DFT results

Formula & Space group & System & Method & E$_{vac}$ − E$_{F}$ [eV] \\
\hline
C1b MnRhSb & - & (100) surface plane, terminated by Rh over MnSb & r²SCAN & 4.13 \\
SrCo$_{2}$Sn$_{8}$ & No. 66 & (110) surface plane, terminated by 4 Sn over Sr & r²SCAN & 4.19 \\